Computed values

DFT-HSE06 run on RbAu3Ga2 [Pnma, orthorhombic], relaxed using the r2SCAN functional, b the shortest axis and a the longest finished: ballistic conductance per area (across the (001) plane) = 0.164 ×10¹⁵ S/m², ballistic conductance per area (across the (100) plane) = 0.209 ×10¹⁵ S/m², ballistic conductance per area (across the (010) plane) = 0.328 ×10¹⁵ S/m², ballistic conductance per area (across the (110) plane) = 0.321 ×10¹⁵ S/m², ballistic conductance per area (across the (101) plane) = 0.176 ×10¹⁵ S/m², ballistic conductance per area (across the (011) plane) = 0.275 ×10¹⁵ S/m²
DFT-PBEsol run on B2 ScCu (remark: not checked against measurements) finished: ballistic conductance per area (across the (001) plane) = 0.713 ×10¹⁵ S/m², ballistic conductance per area (across the (110) plane) = 0.789 ×10¹⁵ S/m², ballistic conductance per area (across the (111) plane) = 0.812 ×10¹⁵ S/m², ballistic conductance per area (mean over all planes) = 0.788 ×10¹⁵ S/m²
r2SCAN+SOC run on Pd5GaAs [P4/mmm, tetragonal], crystal structure from r2SCAN finished: ballistic conductance per area (across the (001) plane) = 0.227 ×10¹⁵ S/m², ballistic conductance per area (across the (100) plane) = 0.187 ×10¹⁵ S/m², ballistic conductance per area (across the (110) plane) = 0.195 ×10¹⁵ S/m², ballistic conductance per area (across the (101) plane) = 0.197 ×10¹⁵ S/m², ballistic conductance per area (across the (111) plane) = 0.193 ×10¹⁵ S/m²
RPBE run on dihafnium silicide [I4/mcm, tetragonal] (remark: not checked against measurements) finished: ballistic conductance per area (across the (001) plane) = 0.538 ×10¹⁵ S/m², ballistic conductance per area (across the (100) plane) = 0.275 ×10¹⁵ S/m², ballistic conductance per area (across the (110) plane) = 0.270 ×10¹⁵ S/m², ballistic conductance per area (across the (101) plane) = 0.470 ×10¹⁵ S/m², ballistic conductance per area (across the (111) plane) = 0.426 ×10¹⁵ S/m², ballistic conductance per area (mean over all planes) = 0.384 ×10¹⁵ S/m²
LAK run on lanthanum tritelluride [Cmcm, orthorhombic], structure optimized with r2SCAN, axes chosen so that b > c > a (remark: without dispersion, so weakly bound layers or chains may lie too far apart) finished: ballistic conductance per area (across the (001) plane) = 0.462 ×10¹⁵ S/m², ballistic conductance per area (across the (100) plane) = 0.462 ×10¹⁵ S/m², ballistic conductance per area (across the (010) plane) = 0.0213 ×10¹⁵ S/m², ballistic conductance per area (across the (110) plane) = 0.456 ×10¹⁵ S/m², ballistic conductance per area (across the (101) plane) = 0.383 ×10¹⁵ S/m², ballistic conductance per area (across the (011) plane) = 0.456 ×10¹⁵ S/m²
DFT-r2SCAN run on BaAg2 [P6/mmm], r2SCAN structure finished: ballistic conductance per area (across the (0001) plane) = 0.227 ×10¹⁵ S/m², ballistic conductance per area (across the (10-10) plane) = 0.348 ×10¹⁵ S/m², ballistic conductance per area (across the (11-20) plane) = 0.350 ×10¹⁵ S/m², ballistic conductance per area (across the (10-11) plane) = 0.325 ×10¹⁵ S/m²
DFT-r2SCAN run on Rh8Zn5B4 [Cmmm, orthorhombic], r2SCAN-relaxed structure, c < a < b finished: ballistic conductance per area (across the (001) plane) = 0.538 ×10¹⁵ S/m², ballistic conductance per area (across the (100) plane) = 0.376 ×10¹⁵ S/m², ballistic conductance per area (across the (010) plane) = 0.270 ×10¹⁵ S/m², ballistic conductance per area (across the (110) plane) = 0.358 ×10¹⁵ S/m², ballistic conductance per area (across the (101) plane) = 0.518 ×10¹⁵ S/m², ballistic conductance per area (across the (011) plane) = 0.531 ×10¹⁵ S/m²
DFT-r2SCAN run on SrSn [Cmcm, orthorhombic], r2SCAN-relaxed structure, c < a < b finished: ballistic conductance per area (across the (001) plane) = 0.233 ×10¹⁵ S/m², ballistic conductance per area (across the (100) plane) = 0.176 ×10¹⁵ S/m², ballistic conductance per area (across the (010) plane) = 0.115 ×10¹⁵ S/m², ballistic conductance per area (across the (110) plane) = 0.176 ×10¹⁵ S/m², ballistic conductance per area (across the (101) plane) = 0.216 ×10¹⁵ S/m², ballistic conductance per area (across the (011) plane) = 0.222 ×10¹⁵ S/m²
r2SCAN+SOC run on A15 Mo3Ge, crystal structure from r2SCAN finished: ballistic conductance per area (across the (001) plane) = 0.814 ×10¹⁵ S/m², ballistic conductance per area (across the (110) plane) = 0.770 ×10¹⁵ S/m², ballistic conductance per area (across the (111) plane) = 0.770 ×10¹⁵ S/m²
LAK run on Sc2Pt3Si2 [Pbam, orthorhombic], r2SCAN-relaxed structure, c < a < b finished: ballistic conductance per area (across the (111) plane) = 0.156 ×10¹⁵ S/m²
r2SCAN+SOC run on bcc elemental mercury, crystal structure from r2SCAN (remark: the lattice has imaginary phonons at 295 K in one or more functionals) finished: ballistic conductance per area (across the (001) plane) = 0.311 ×10¹⁵ S/m², ballistic conductance per area (across the (110) plane) = 0.333 ×10¹⁵ S/m², ballistic conductance per area (across the (111) plane) = 0.337 ×10¹⁵ S/m²
LAK run on BaIr2In9 [P6/mmm, hexagonal], crystal structure from r2SCAN finished: ballistic conductance per area (across the (0001) plane) = 0.201 ×10¹⁵ S/m², ballistic conductance per area (across the (10-10) plane) = 0.158 ×10¹⁵ S/m², ballistic conductance per area (across the (11-20) plane) = 0.159 ×10¹⁵ S/m², ballistic conductance per area (across the (10-11) plane) = 0.192 ×10¹⁵ S/m²
DFT-PBEsol run on Pt2Al [Pmma, orthorhombic], relaxed using the r2SCAN functional, b the shortest axis and a the longest finished: ballistic conductance per area (across the (001) plane) = 0.107 ×10¹⁵ S/m², ballistic conductance per area (across the (100) plane) = 0.136 ×10¹⁵ S/m², ballistic conductance per area (across the (010) plane) = 0.154 ×10¹⁵ S/m², ballistic conductance per area (across the (110) plane) = 0.156 ×10¹⁵ S/m², ballistic conductance per area (across the (101) plane) = 0.113 ×10¹⁵ S/m², ballistic conductance per area (across the (011) plane) = 0.147 ×10¹⁵ S/m²
DFT-HSE06 run on Pt3In7 [Im-3m, cubic], crystal structure from r2SCAN finished: ballistic conductance per area (across the (001) plane) = 0.375 ×10¹⁵ S/m², ballistic conductance per area (across the (110) plane) = 0.345 ×10¹⁵ S/m², ballistic conductance per area (across the (111) plane) = 0.351 ×10¹⁵ S/m²
LAK run on LiGa [Fd-3m, cubic], crystal structure from r2SCAN finished: ballistic conductance per area (across the (001) plane) = 0.117 ×10¹⁵ S/m², ballistic conductance per area (across the (110) plane) = 0.116 ×10¹⁵ S/m², ballistic conductance per area (across the (111) plane) = 0.115 ×10¹⁵ S/m²
DFT-HSE06 run on HfPtAl [P-62m, hexagonal], crystal structure from r2SCAN finished: ballistic conductance per area (across the (0001) plane) = 0.665 ×10¹⁵ S/m², ballistic conductance per area (across the (10-10) plane) = 0.319 ×10¹⁵ S/m², ballistic conductance per area (across the (11-20) plane) = 0.311 ×10¹⁵ S/m², ballistic conductance per area (across the (10-11) plane) = 0.599 ×10¹⁵ S/m²
r2SCAN+SOC run on KGa [Pnma, orthorhombic], relaxed using the r2SCAN functional, b the shortest axis and a the longest finished: ballistic conductance per area (across the (111) plane) = 0.205 ×10¹⁵ S/m²
DFT-HSE06 run on LaRhAs [I41md], r2SCAN structure finished: ballistic conductance per area (across the (001) plane) = 0.234 ×10¹⁵ S/m², ballistic conductance per area (across the (100) plane) = 0.329 ×10¹⁵ S/m², ballistic conductance per area (across the (110) plane) = 0.396 ×10¹⁵ S/m², ballistic conductance per area (across the (101) plane) = 0.335 ×10¹⁵ S/m², ballistic conductance per area (across the (111) plane) = 0.395 ×10¹⁵ S/m²
LAK run on Mo2N [I41/amd] (remark: not checked against measurements; the lattice has imaginary phonons at 295 K in one or more functionals) finished: ballistic conductance per area (across the (001) plane) = 0.841 ×10¹⁵ S/m², ballistic conductance per area (across the (100) plane) = 0.909 ×10¹⁵ S/m², ballistic conductance per area (across the (110) plane) = 0.906 ×10¹⁵ S/m², ballistic conductance per area (across the (101) plane) = 0.909 ×10¹⁵ S/m², ballistic conductance per area (across the (111) plane) = 0.912 ×10¹⁵ S/m², ballistic conductance per area (mean over all planes) = 0.902 ×10¹⁵ S/m²
LAK run on AuIn2 [Fm-3m] (remark: not checked against measurements) finished: ballistic conductance per area (across the (001) plane) = 0.658 ×10¹⁵ S/m², ballistic conductance per area (across the (110) plane) = 0.643 ×10¹⁵ S/m², ballistic conductance per area (across the (111) plane) = 0.670 ×10¹⁵ S/m², ballistic conductance per area (mean over all planes) = 0.657 ×10¹⁵ S/m²
r2SCAN+SOC run on C15 YRh2, crystal structure from r2SCAN finished: ballistic conductance per area (across the (001) plane) = 0.451 ×10¹⁵ S/m², ballistic conductance per area (across the (110) plane) = 0.444 ×10¹⁵ S/m², ballistic conductance per area (across the (111) plane) = 0.434 ×10¹⁵ S/m²
DFT-r2SCAN run on Sr2Bi3 [Pnna], r2SCAN structure, axes c < b < a (remark: without dispersion, so weakly bound layers or chains may lie too far apart) finished: ballistic conductance per area (across the (111) plane) = 0.191 ×10¹⁵ S/m²
LAK run on Ir6Sn5B2 [P-62m, hexagonal], crystal structure from r2SCAN finished: ballistic conductance per area (across the (0001) plane) = 0.344 ×10¹⁵ S/m², ballistic conductance per area (across the (10-10) plane) = 0.210 ×10¹⁵ S/m², ballistic conductance per area (across the (11-20) plane) = 0.216 ×10¹⁵ S/m², ballistic conductance per area (across the (10-11) plane) = 0.279 ×10¹⁵ S/m²
DFT-PBEsol run on barium monosilicide [Cmcm, orthorhombic], r2SCAN-relaxed structure, c < a < b finished: ballistic conductance per area (across the (001) plane) = 0.198 ×10¹⁵ S/m², ballistic conductance per area (across the (100) plane) = 0.103 ×10¹⁵ S/m², ballistic conductance per area (across the (010) plane) = 0.0717 ×10¹⁵ S/m², ballistic conductance per area (across the (110) plane) = 0.104 ×10¹⁵ S/m², ballistic conductance per area (across the (101) plane) = 0.170 ×10¹⁵ S/m², ballistic conductance per area (across the (011) plane) = 0.189 ×10¹⁵ S/m²